{"formula": "UIr3", "sg": "Pm-3m", "case": "(111) surface, 4.6 Å film", "xc": "LDA+SOC", "DOS near EF (about ±0.2 eV) [states/eV per atom]": 1.745}
{"formula": "HfNb2MoC4(010) surface", "sg": "C2/m", "case": "4.7 Å thick film", "xc": "BEEF-vdW", "DOS near EF (about ±0.2 eV) [states/eV per atom]": 0.611}
{"formula": "Ta2Se", "sg": "P4/nmm", "case": "nanosheet, 2 monolayers", "xc": "rMS-RPBEl", "DOS near EF (about ±0.2 eV) [states/eV per atom]": 0.664}
{"formula": "Au3Ag4(100) surface", "sg": "C2/m", "case": "12.3 Å thick film", "xc": "r²SCAN+rVV10", "remark": "doubtful", "DOS near EF (about ±0.2 eV) [states/eV per atom]": 0.245}